DFT results

crystal & system & theory & remark & result \\
\hline
ZrO$_2$($\bar{1}$11) (monoclinic, hydroxylated, bridging OH at 4.5 nm⁻²) & C atom (bonded to O and Co; one of 6 alike) of intact adsorbed dicobalt hexacarbonyl tert-butylacetylene, coverage 0.75 per nm² & r²SCAN+rVV10 & at best metastable, as a reacted form is lower & bond length C-O 1.15 Å; bond length C-Co 1.78 Å; height above the adsorbate-free surface's top heavy atom 2.2 Å \\
bare Si(111), with adatoms and rest atoms (2×2) & C atom (in C5H7O2; bonded to O and 2 C; one of 2 alike) of reacted acetylacetone (enol) (split into C5H7O2 (on Si) and H (on Si)), coverage 0.65 per nm² & r²SCAN+rVV10 & the real surface's full reconstruction is left out; other products may be lower & bond length C-O 1.31 Å; shortest bond length C-C 1.40 Å; longest bond length C-C 1.47 Å; height above the adsorbate-free surface's top heavy atom 2.3 Å \\